Computed values

Within r2SCAN+rVV10, a surface W atom (bonded to 10 W, and to Cl and B of the adsorbate; 0.1 Å above the adsorbate-free surface's top heavy atom; one of 3 alike) beside intact adsorbed BCl3 on adsorbate-free W(110) (adsorbed at an areal density of 0.88/nm²) (remark: at best metastable, as a reacted form is lower) is found to have a shortest W–W bond length of 2.73 Å, a largest bonded W–W distance of 3.23 Å, a bond length between surface W and adsorbate Cl of 2.54 Å and a bond length between surface W and adsorbate B of 2.60 Å.